Computed values

hydroxylated α-cristobalite SiO₂(101) (single silanols, 4.9 OH/nm²), band of the O-H stretch of hydrogen-bonded OH bonded to Si (2 modes per cell) at the reacting site before the step Hf-O-H* + GaMe3 → Hf-O-GaMe2* + CH4 (earlier: HfCl4 binds at O-H and loses Cl as HCl, then H2O replaces the grafted group's Cl with OH, releasing HCl (three times)), 1.6 nm² cell
functional: r²SCAN+rVV10
remark: such values missed their lab check in r2SCAN+rVV10; rough for a hydrogen-bonded group
anharmonic wavenumber (Morse estimate): 3072 cm-1

NH₂/NH-terminated β-Si₃N₄(0001) (6.0 NH₂ nm⁻², 6.0 NH nm⁻²), band of the N-H stretch of weakly hydrogen-bonded NH bonded to two Si (2 modes per cell) at the reacting site before the step Ru(chd)(CO)3 → Ru(chd)(CO)2* + CO (chd = 1,3-cyclohexadiene), 1.5 nm² cell
functional: r²SCAN+rVV10
remark: such values missed their lab check in r2SCAN+rVV10; rough for a hydrogen-bonded group
anharmonic wavenumber (Morse estimate): 3222 cm-1